Computed values

## Ga5Al3GeO14 (P1)
r²SCAN results
shear modulus: 114 GPa
E: 295 GPa

## MnLiSb$_{3}$O$_{10}$ (P4$_{2}$nm, #102)
r2SCAN+U results
shear modulus: 101 GPa
E: 256 GPa

## Cu$_{2}$Ba$_{2}$O$_{3}$ (C2/m, #12)
r²SCAN results
shear modulus: 18 GPa
E: 48 GPa

## tantalum monosulfide (TaS) (P$\bar{6}$m2, #187)
r²SCAN results
shear modulus: 104 GPa
E: 269 GPa